| Compound | Symmetry | Theory | Mean atomic volume [Å³/atom] |
|---|---|---|---|
| ZnHgCdSe3 | #8 | hybrid DFT (HSE06) | 27.1 |